{"formula": "β-Si3N4(0001) with 6.0 × 10^14 cm⁻² NH2 and 6.0 × 10^14 cm⁻² NH", "case": "etch step (*N)2(*NH)SiF + HF(g) + HF(g) → (*N)(*NH)SiF2 + *NH + HF(g) (HF breaking the Si-N back bond (to *N), with a second HF as the proton's relay), 1.50 nm² cell", "xc": "RPBE//r2SCAN+rVV10", "remark": "not checked against measurements; a proton is already shared or passed in the adsorbed state", "co-adsorption energy of both molecules before reaction (negative if bound) [eV]": -1.04}